Calculated properties

TaRh2Ge [I4/mmm] was studied in r2SCAN, where its absorption cross section per unit volume of a small sphere in water from 400 to 700 nm equals 9.3 μm²/μm³ and its absorption cross section per unit volume of a small sphere in water from 700 to 1350 nm equals 4.3 μm²/μm³.
Within r2SCAN, Sn2Au3Pd2 [C2/m] is found to have an absorption cross section per unit volume of a small sphere in water from 400 to 700 nm of 19 μm²/μm³ and an absorption cross section per unit volume of a small sphere in water from 700 to 1350 nm of 4.0 μm²/μm³.
Within r2SCAN, Zr3Ti3GeSi2 [P-62m] is found to have an absorption cross section per unit volume of a small sphere in water from 400 to 700 nm of 15 μm²/μm³ and an absorption cross section per unit volume of a small sphere in water from 700 to 1350 nm of 3.9 μm²/μm³.
Au2EuSi2 [I4/mmm] was studied in r2SCAN, where its absorption cross section per unit volume of a small sphere in water from 400 to 700 nm equals 16 μm²/μm³ and its absorption cross section per unit volume of a small sphere in water from 700 to 1350 nm equals 8.2 μm²/μm³.
Within r2SCAN, Ti2HfS [Cmcm] is found to have an absorption cross section per unit volume of a small sphere in water from 400 to 700 nm of 13 μm²/μm³ and an absorption cross section per unit volume of a small sphere in water from 700 to 1350 nm of 4.8 μm²/μm³.
Within r2SCAN, W3Ti [P4/mmm] is found to have an absorption cross section per unit volume of a small sphere in water from 400 to 700 nm of 12 μm²/μm³ and an absorption cross section per unit volume of a small sphere in water from 700 to 1350 nm of 4.9 μm²/μm³.
C36 Zn2Ta [P6_3/mmc] was studied in r2SCAN, where its absorption cross section per unit volume of a small sphere in water from 400 to 700 nm equals 16 μm²/μm³ and its absorption cross section per unit volume of a small sphere in water from 700 to 1350 nm equals 4.3 μm²/μm³.
Within r2SCAN, IrTiO4 [Cmmm] is found to have an absorption cross section per unit volume of a small sphere in water from 400 to 700 nm of 13 μm²/μm³ and an absorption cross section per unit volume of a small sphere in water from 700 to 1350 nm of 11 μm²/μm³.
MoRh4Pt4 [P1] was studied in r2SCAN, where its absorption cross section per unit volume of a small sphere in water from 400 to 700 nm equals 7.3 μm²/μm³ and its absorption cross section per unit volume of a small sphere in water from 700 to 1350 nm equals 1.8 μm²/μm³.
Within r2SCAN, In8AgCa2 [P4/mmm] is found to have an absorption cross section per unit volume of a small sphere in water from 400 to 700 nm of 11 μm²/μm³ and an absorption cross section per unit volume of a small sphere in water from 700 to 1350 nm of 2.2 μm²/μm³.
Sn6Ag6Ba [Immm] was studied in r2SCAN, where its absorption cross section per unit volume of a small sphere in water from 400 to 700 nm equals 13 μm²/μm³ and its absorption cross section per unit volume of a small sphere in water from 700 to 1350 nm equals 3.7 μm²/μm³.
Ga3AuZr4 [Pmm2] was studied in r2SCAN, where its absorption cross section per unit volume of a small sphere in water from 400 to 700 nm equals 17 μm²/μm³ and its absorption cross section per unit volume of a small sphere in water from 700 to 1350 nm equals 7.1 μm²/μm³.
Ti2Ni9Si [P4/mmm] was studied in r2SCAN, where its absorption cross section per unit volume of a small sphere in water from 400 to 700 nm equals 9.7 μm²/μm³ and its absorption cross section per unit volume of a small sphere in water from 700 to 1350 nm equals 2.2 μm²/μm³.
Within r2SCAN, Zn2Pt3Ti2 [R-3m] is found to have an absorption cross section per unit volume of a small sphere in water from 400 to 700 nm of 13 μm²/μm³ and an absorption cross section per unit volume of a small sphere in water from 700 to 1350 nm of 5.2 μm²/μm³.
Within r2SCAN, IrTa4 [I4/m] is found to have an absorption cross section per unit volume of a small sphere in water from 400 to 700 nm of 12 μm²/μm³ and an absorption cross section per unit volume of a small sphere in water from 700 to 1350 nm of 3.7 μm²/μm³.
SnIn6Ag2 [C2/m] was studied in r2SCAN, where its absorption cross section per unit volume of a small sphere in water from 400 to 700 nm equals 9.1 μm²/μm³ and its absorption cross section per unit volume of a small sphere in water from 700 to 1350 nm equals 1.9 μm²/μm³.
AlPt2Sc4 [R-3m] was studied in r2SCAN, where its absorption cross section per unit volume of a small sphere in water from 400 to 700 nm equals 18 μm²/μm³ and its absorption cross section per unit volume of a small sphere in water from 700 to 1350 nm equals 6.8 μm²/μm³.
PtCa2Ge2 [P4/mbm] was studied in r2SCAN, where its absorption cross section per unit volume of a small sphere in water from 400 to 700 nm equals 11 μm²/μm³ and its absorption cross section per unit volume of a small sphere in water from 700 to 1350 nm equals 4.0 μm²/μm³.
AgMgLa4 [P4/mmm] was studied in r2SCAN, where its absorption cross section per unit volume of a small sphere in water from 400 to 700 nm equals 20 μm²/μm³ and its absorption cross section per unit volume of a small sphere in water from 700 to 1350 nm equals 4.7 μm²/μm³.
Al3Pd2IrHf3 [P-62m] was studied in r2SCAN, where its absorption cross section per unit volume of a small sphere in water from 400 to 700 nm equals 16 μm²/μm³ and its absorption cross section per unit volume of a small sphere in water from 700 to 1350 nm equals 5.1 μm²/μm³.
Within r2SCAN, AuAg2Ca [Cmcm] is found to have an absorption cross section per unit volume of a small sphere in water from 400 to 700 nm of 29 μm²/μm³ and an absorption cross section per unit volume of a small sphere in water from 700 to 1350 nm of 3.9 μm²/μm³.
Within r2SCAN, Pd5Cu2Bi [I4/mmm] is found to have an absorption cross section per unit volume of a small sphere in water from 400 to 700 nm of 17 μm²/μm³ and an absorption cross section per unit volume of a small sphere in water from 700 to 1350 nm of 4.0 μm²/μm³.
Within r2SCAN, Al2PdRhTi2 [P-6m2] is found to have an absorption cross section per unit volume of a small sphere in water from 400 to 700 nm of 16 μm²/μm³ and an absorption cross section per unit volume of a small sphere in water from 700 to 1350 nm of 4.8 μm²/μm³.
PdLa3C [C2/m] was studied in r2SCAN, where its absorption cross section per unit volume of a small sphere in water from 400 to 700 nm equals 18 μm²/μm³ and its absorption cross section per unit volume of a small sphere in water from 700 to 1350 nm equals 6.3 μm²/μm³.
PdY8Ge3Te4 [R-3m] was studied in r2SCAN+rVV10, where its absorption cross section per unit volume of a small sphere in water from 400 to 700 nm equals 14 μm²/μm³ and its absorption cross section per unit volume of a small sphere in water from 700 to 1350 nm equals 6.2 μm²/μm³.
SnLa7 [Fm-3m] was studied in r2SCAN, where its absorption cross section per unit volume of a small sphere in water from 400 to 700 nm equals 17 μm²/μm³ and its absorption cross section per unit volume of a small sphere in water from 700 to 1350 nm equals 3.3 μm²/μm³.
Within r2SCAN, Pd2YGeSi [P4/nmm] is found to have an absorption cross section per unit volume of a small sphere in water from 400 to 700 nm of 26 μm²/μm³ and an absorption cross section per unit volume of a small sphere in water from 700 to 1350 nm of 5.7 μm²/μm³.
PdY4PS2 [P2/m] was studied in r2SCAN, where its absorption cross section per unit volume of a small sphere in water from 400 to 700 nm equals 18 μm²/μm³ and its absorption cross section per unit volume of a small sphere in water from 700 to 1350 nm equals 13 μm²/μm³.
Rh5Zr3Si2 [P4/mbm] was studied in r2SCAN, where its absorption cross section per unit volume of a small sphere in water from 400 to 700 nm equals 11 μm²/μm³ and its absorption cross section per unit volume of a small sphere in water from 700 to 1350 nm equals 5.7 μm²/μm³.
Within r2SCAN, ZnMg2Sr2 [C2/c] is found to have an absorption cross section per unit volume of a small sphere in water from 400 to 700 nm of 32 μm²/μm³ and an absorption cross section per unit volume of a small sphere in water from 700 to 1350 nm of 4.9 μm²/μm³.
ScY2CSb [P4/mmm] was studied in r2SCAN, where its absorption cross section per unit volume of a small sphere in water from 400 to 700 nm equals 18 μm²/μm³ and its absorption cross section per unit volume of a small sphere in water from 700 to 1350 nm equals 9.1 μm²/μm³.
Within r2SCAN, TiCrC [P-62m] is found to have an absorption cross section per unit volume of a small sphere in water from 400 to 700 nm of 9.4 μm²/μm³ and an absorption cross section per unit volume of a small sphere in water from 700 to 1350 nm of 2.7 μm²/μm³.